Calculated properties

Formula, Space group, Theory, "Electrons per atom (filled shells, Tl 6s)", "Band centre from the valence band top (filled shells, Tl 6s) [eV]", "Electrons per atom (filled shells, Tl 6p)", "Band centre from the valence band top (filled shells, Tl 6p) [eV]", "Electrons per atom (filled shells, Zn 3d)", "Band centre from the valence band top (filled shells, Zn 3d) [eV]"
Tl2ZnPdF6, P4/mmm, DFT (r2SCAN), 1.9, -2.70, 0.4, -4.07, 10, -4.65